Crystal & Symmetry & System & Theory & Remark & Hole mass (harmonic mean over directions) [m_e] \\
\hline
scandium aluminate & R3 & in the GaAlO$_{3}$ lattice & PBE & doubtful & 2.720 \\
MgGeO$_{2}$ & P4mm & - & r2SCAN & doubtful & 1.606 \\
KScHf$_{2}$O$_{6}$ & Amm2 & P = 10 GPa & PBE & - & 1.756 \\
Ga2Cd3SnO8 & Cm & - & r2SCAN & - & 2.941 \\
lead scandium tantalate & P4/mmm & P = 8 GPa & r2SCAN & doubtful & 0.492 \\
Y$_{2}$Al$_{2}$BN$_{5}$ & R3m & - & vdW-DF-cx & - & 4.553 \\
Bi$_{2}$InSbS$_{6}$ & R3m & - & rVV10 & - & 0.701 \\
zinc pyroarsenate & C2/m & ε$_{biax}$ = -2.4% in the (010) plane & PBE+D3(BJ) & - & 1.843 \\